## gaseous TaClBr3, name: tribromochlorotantalum
ωB97X-D3(BJ) results
zero-point energy: 0.101 eV
lowest harmonic wavenumber: 46 cm-1
highest harmonic wavenumber: 412 cm-1

## gaseous SiH⁺, singlet, cation of: silylidyne radical
ωB97X-D3(BJ) results
zero-point energy: 0.135 eV
harmonic wavenumber: 2177 cm-1

## gaseous SeS2, name: selenium disulfide
ωB97X-D3(BJ) results
zero-point energy: 0.075 eV

## gaseous Rh(OMe)2⁺, singlet, rearranged, cation of: dimethoxorhodium
ωB97X-D3(BJ) results
zero-point energy: 2.091 eV

## gaseous InCl2(PH3)⁻, singlet, anion of: dichloro(phosphine)indium
ωB97X-D3(BJ) results
zero-point energy: 0.750 eV
lowest harmonic wavenumber: 41 cm-1
highest harmonic wavenumber: 2526 cm-1

## gaseous LaCl3(OMe2)⁺, doublet, cation of: trichloro(dimethyl ether)lanthanum
ωB97X-D3(BJ) results
zero-point energy: 2.309 eV

## gaseous C5Me5⁻, singlet, anion of: pentamethylcyclopentadienyl radical
ωB97X-D3(BJ) results
zero-point energy: 5.915 eV

## gaseous Ir(O2CH)2⁻, singlet, anion of: bis(formato)iridium
ωB97X-D3(BJ) results
remark: a ground state's spin is unsure
zero-point energy: 1.302 eV

## gaseous IF6⁻, singlet, anion of: iodine hexafluoride
ωB97X-D3(BJ) results
zero-point energy: 0.311 eV
lowest harmonic wavenumber: 63 cm-1
highest harmonic wavenumber: 641 cm-1

## gaseous WHF2, name: difluorohydridotungsten
ωB97X-D3(BJ) results
remark: a ground state's spin is unsure
zero-point energy: 0.268 eV

## gaseous GeH2⁺, doublet, in loosely held pieces, cation of: germylene
ωB97X-D3(BJ) results
zero-point energy: 0.326 eV

## gaseous Ru(allyl)2⁻, doublet, anion of: bis(allyl)ruthenium
ωB97X-D3(BJ) results
zero-point energy: 3.783 eV

## gaseous TiMe2⁺, doublet, cation of: dimethyltitanium
ωB97X-D3(BJ) results
zero-point energy: 1.844 eV

## gaseous CClBr3⁺, doublet, rearranged, cation of: tribromochloromethane
ωB97X-D3(BJ) results
remark: the ion is at best metastable
zero-point energy: 0.217 eV
lowest harmonic wavenumber: 132 cm-1
highest harmonic wavenumber: 888 cm-1

## gaseous CFI, name: fluoroiodomethylene
ωB97X-D3(BJ) results
zero-point energy: 0.133 eV

## gaseous ZrF4(NH3)⁺, doublet, in loosely held pieces, cation of: amminetetrafluorozirconium
ωB97X-D3(BJ) results
zero-point energy: 1.151 eV

## gaseous PtI, name: platinum monoiodide
ωB97X-D3(BJ) results
zero-point energy: 0.014 eV
harmonic wavenumber: 227 cm-1

## gaseous SbH2Me, name: dihydrido(methyl)antimony
ωB97X-D3(BJ) results
zero-point energy: 1.370 eV
lowest harmonic wavenumber: 154 cm-1
highest harmonic wavenumber: 3190 cm-1

## gaseous ZnH(OSiMe3)⁺, doublet, cation of: hydrido(trimethylsiloxo)zinc
ωB97X-D3(BJ) results
zero-point energy: 3.255 eV

## gaseous CHFClI⁺, doublet, cation of: chlorofluoroiodomethane
ωB97X-D3(BJ) results
zero-point energy: 0.561 eV
lowest harmonic wavenumber: 150 cm-1
highest harmonic wavenumber: 3186 cm-1

## gaseous Ru(allyl)Br, name: (allyl)bromoruthenium
ωB97X-D3(BJ) results
zero-point energy: 1.949 eV

## gaseous GeOBr2⁻, doublet, anion of: dibromooxogermanium
ωB97X-D3(BJ) results
zero-point energy: 0.110 eV

## gaseous InMe2(NHtBu), name: (tert-butylamido)dimethylindium
ωB97X-D3(BJ) results
zero-point energy: 5.710 eV

## gaseous ZnMe⁺, singlet, cation of: methylzinc
ωB97X-D3(BJ) results
zero-point energy: 0.972 eV
lowest harmonic wavenumber: 504 cm-1
highest harmonic wavenumber: 3223 cm-1